{"formula": "substitutional N on an O site with added H near the amorphous SiO₂/amorphous InGaZnO₄ interface", "case": "3.0 Å into the amorphous InGaZnO4 from interface 1", "xc": "TASK", "remark": "one site in one model; shallow levels aren't counted; the passivant doesn't stay bonded at the defect; includes a wider rearrangement of the stack; a more oxidized form may be more stable", "stable charge state at the a-InGaZnO₄ VBM [e]": 6, "stable charge state at the CBM of amorphous InGaZnO₄ [e]": 0.00}
{"formula": "W", "sg": "Im-3m", "case": "solute Ag on the (110) surface, unreconstructed, with the step along [1-11], on the vicinal (5 4 -1) surface with terraces 11.6 Å wide, one Ag per 8.2 Å of step", "xc": "RPBE on rescaled PBEsol geometries", "remark": "the same calculation in r2SCAN+rVV10 missed its lab check; a single point with large forces left, so relaxing it would change the energy", "step-edge binding energy E_b (most favourable terrace site to most favourable step site, positive for attraction to the step) [eV]": 0.26, "step energy change Δβ per unit length (Ag moved from terrace to step) [meV/Å]": -32, "log₁₀ of the step/terrace Boltzmann population ratio per site at 25 °C (lowest-energy site of each, dilute limit)": 4.5, "log₁₀ of the step/terrace Boltzmann population ratio per site at 200 °C (lowest-energy site of each, dilute limit)": 2.8, "log₁₀ of the step/terrace Boltzmann population ratio per site at 400 °C (lowest-energy site of each, dilute limit)": 2.0}
{"formula": "monoclinic HfO₂", "case": "complex formed by calcium at the hafnium position and interstitial fluorine, net spin 1 μB at charge -2 and 0 μB at charge -3, in a metastable form at charge -3", "xc": "DD-r2SCAN", "remark": "one charge is never the lowest (negative U); the host also self-traps holes; such barriers missed their lab check, and real ones can be far lower", "E_b (Marcus), hole capture, q = -3 [eV]": 0.17}
{"formula": "first intermediate in the aqueous cleavage of the Zr-N bond of ZrF3-NH2 (a cluster model of the oxidised surface of a nitride of Zr) by HF2⁻", "case": "3 further explicit waters, etchant at 1 mol/L, a path on which the metal first binds the new group; at this point: with the bond whole and a new group other than water on the metal", "xc": "B3LYP-D4/C-PCM", "Zr–N distance to the leaving group [Å]": 2.375, "d(Zr–O) of the new bond [Å]": 2.166, "∠(new bond, bond to LG) [deg]": 86}